{"compound": "clean W(110)", "system": "reaction Hf(NMe2)4 → C8H23HfN4* + H* (by C-H scission; Hf(NMe2)4 = tetrakis(dimethylamido)hafnium) at a full inhibitor layer of trichloro(propyl)silane (bound by Si(nPr)Cl3 → SiC3H7* + 3 Cl*; 1.3 per nm²), surface cell area 1.48 nm²", "method": "r²SCAN+rVV10", "remark": "the inhibitors move aside, over an unknown barrier", "interatomic distance between the reacting carbon and hydrogen atoms at the transition state [angstrom]": 1.62, "interatomic distance between the reacting hydrogen and tungsten atoms at the transition state [angstrom]": 1.81, "interatomic distance between the reacting carbon and tungsten atoms at the transition state [angstrom]": 2.58}
{"compound": "clean Ru(0001)", "system": "reaction AlMe3 → C3H8Al* + H* (by C-H scission; AlMe3 = trimethylaluminium) at a full inhibitor layer of aniline (bound by aniline → C6H6N* + ½ H2; 1.9 per nm²), surface cell area 1.57 nm²", "method": "r²SCAN+rVV10", "remark": "an unconfirmed saddle; other bonds change too", "interatomic distance between the reacting carbon and hydrogen atoms at the transition state [angstrom]": 1.50, "interatomic distance between the reacting hydrogen and ruthenium atoms at the transition state [angstrom]": 2.55, "interatomic distance between the reacting carbon and ruthenium atoms at the transition state [angstrom]": 2.33}
{"compound": "clean Mo(110)", "system": "reaction Mo(PhEt)2 → C16H19Mo* + H* (by C-H scission; Mo(PhEt)2 = bis(ethylbenzene)molybdenum) at a full inhibitor layer of (dimethylamino)trimethylsilane (bound by SiMe3(NMe2) → SiC5H14N* + ½ H2; 2.0 per nm²), surface cell area 1.54 nm²", "method": "r²SCAN+rVV10", "remark": "an unconfirmed saddle", "interatomic distance between the reacting carbon and hydrogen atoms at the transition state [angstrom]": 1.49, "interatomic distance between the reacting hydrogen and molybdenum atoms at the transition state [angstrom]": 2.10, "interatomic distance between the reacting carbon and molybdenum atoms at the transition state [angstrom]": 2.52}
{"compound": "bare Co(0001)", "system": "reaction Hf(NMe2)4 → C8H23HfN4* + H* (by C-H scission; Hf(NMe2)4 = tetrakis(dimethylamido)hafnium) at a full inhibitor layer of bis(dimethylamino)dimethylsilane (bound by SiMe2(NMe2)2 → SiC6H17N2* + ½ H2; 0.7 per nm²), 1.47 nm² cell", "method": "r²SCAN+rVV10", "interatomic distance between the reacting carbon and hydrogen atoms at the transition state [angstrom]": 1.77, "interatomic distance between the reacting hydrogen and cobalt atoms at the transition state [angstrom]": 1.68, "interatomic distance between the reacting carbon and cobalt atoms at the transition state [angstrom]": 2.53}
{"compound": "bare Cu(111)", "system": "reaction Ta(NMe2)5 → C10H29N5Ta* + H* (by C-H scission; Ta(NMe2)5 = pentakis(dimethylamido)tantalum) at a full inhibitor layer of acetic acid (bound by AcOH → C2H3O2* + ½ H2; 6.7 per nm²), 1.48 nm² cell", "method": "r²SCAN+rVV10", "remark": "the inhibitors move aside, over an unknown barrier", "interatomic distance between the reacting carbon and hydrogen atoms at the transition state [angstrom]": 1.82, "interatomic distance between the reacting hydrogen and copper atoms at the transition state [angstrom]": 2.24, "interatomic distance between the reacting carbon and copper atoms at the transition state [angstrom]": 3.33}